| Crystal | Symmetry | Method | Magnetic anisotropy constant [MJ/m³] | Magnetic anisotropy energy [meV per magnetic atom] |
|---|---|---|---|---|
| Sc3Co2In3 | P-62m | r²SCAN + SOC | 0.34 | 0.17 |
| Na3FeIn2O6 | C2/m | r²SCAN + SOC | 0.031 | 0.028 |